Calculations on InAl3Sb4 (space group P-43m) with r²SCAN and r²SCAN+rVV10 yield an electronic permittivity of 11.0, an ionic permittivity of 1.49, a refractive index of 3.32, a birefringence of 0.000, a reflectance below the gap of 0.288 and an electronic polarisability of 44.7 Å³ per formula unit.